Ba₂RuNbO₆ in P4/mmm | SevenNet-l3i5 (machine-learned potential) | K_0 158 GPa
ordered BaSe₀.₇₅S₀.₂₅ in Pm-3m | PBE | K_0 37 GPa
ordered Sn₀.₅Ge₀.₅S in P4/mmm | PBE | K_0 58 GPa
delafossite CuScO₂ in R-3m | r²SCAN | K_0 150 GPa
RuCu₃Al₈ in C2 | MACE-MPA-0 (machine-learned potential) | K_0 113 GPa
BiTaCl₈ in P2 | PBE+D3(BJ) | K_0 10 GPa
DyGaO₃ in R3c | MACE-MPA-0 (machine-learned potential) | K_0 128 GPa
L12 MgAg₃ in Pm-3m | PBE | K_0 78 GPa